Computed values

| compound | system | method | remark | formation energy change ΔE_form at the VBM for defect charge -1 and a +1.5% hydrostatic change in cell volume [meV] | formation energy shift for q = -1 at EF = EV under +2% in-plane biaxial strain on (001), energetically preferred orientation [meV] |
|---|---|---|---|---|---|
| Si | hydrogen–silver defect pair (H(i)–Ag(Si)), most favourable atomic arrangement for each defect charge | hybrid DFT (HSE06) | it may have changed its form | -110 | -470 |